DFT results

Sc2ZnO4 (No. 160), fluorine incorporated on the oxygen sublattice (FO) (site 2 of 4), substituted fraction x = 1/16 by DFT-LDA (remark: doubtful: it includes the strain energy of another functional's geometry) -> energy of substitution 1.56 eV
Y2Pd6In (No. 164) by GGA-PBEsol -> incompressibility 127 GPa